Simulation summary

a (111) slab in vacuum with 5 cation layers cleaved from bulk cubic ZrO$_2$ (space group P-43m) (with 2 H2O taken up on each face per 45 Å² cell) was studied in LDA on r²SCAN+rVV10 geometries (remark: not checked against measurements; the film left that phase as it relaxed, and what it became depends on the search), where its surface excess energy per unit area relative to the parent crystal and gaseous H$_2$O at 0 K, averaged over both sides equals 0.254 J/m2 and its E$_{form}$ from bulk monoclinic P21/c and free molecular H$_2$O at 0 K equals 136.5 meV per cation.
Within HSE06 on r²SCAN+rVV10 geometries, a freestanding (001)-oriented Hf$_{0.5}$Zr$_{0.5}$O$_2$ thin film 6 cation layers thick, cut from the ferroelectric orthorhombic Pca2_1 phase (polar axis c, Hf and Zr in alternate planes, at -3% biaxial strain, bare, faces named by its polarization as cut) (remark: not checked against measurements; the film left that phase as it relaxed, and what it became depends on the search) is found to have a surface excess energy per unit area, averaged over both sides and referenced to the equally strained crystal of 1.300 J/m2, an energy above the unstrained bulk P21/c phase of 497.7 meV per cation and a ΔE$_{vac}$ (P+ surface minus P− surface) of 0.00 eV.
Within r²SCAN on r²SCAN+rVV10 geometries, a freestanding (101)-oriented HfO$_2$ thin film 8 cation layers thick, cut from the ferroelectric orthorhombic Pca2_1 phase (polar axis c, with 2 × (F⁻ added on the positive face and O replaced by F on the negative face) per 36 Å² cell) (remark: not checked against measurements; includes the effect of the field from its faces' net charge; it may have no barrier to the lower form; only metastable) is found to have an area-normalized excess energy ΔE/2A (average of both faces, relative to the crystal and free HF and H$_2$O at 0 K) of 0.851 J/m2, an energy with respect to the bulk monoclinic (P21/c) phase and isolated HF and H$_2$O molecules at 0 K of 303.2 meV per cation and a ΔE per added surface charge pair vs. the bare slab (HF consumed, H$_2$O released, ΔE < 0 is favorable) of -2.834 eV.